Calculated properties

ωB97X-D3(BJ) run on gaseous Ga(OAc)⁻, doublet, anion of: (acetato)gallium (remark: more diffuse functions might bind the anion more; the ion is at best metastable) finished: min. Ga-O distance (centre to ligand) = 2.263 Å, longest Ga–O distance from the central atom to a ligand = 2.395 Å, O–Ga–O valence angle = 57 °
r2SCAN meta-GGA run on Ga2O3 [C2/m], β-gallia-type structure, axes b < c < a, β = 104°, in tension along [001], other stresses relaxed finished: shortest Ga–O bond length at peak stress among bonds present in the unstrained crystal = 1.85 Å, maximum Ga–O bond length at peak stress (bonds as defined in the unstrained crystal) = 2.09 Å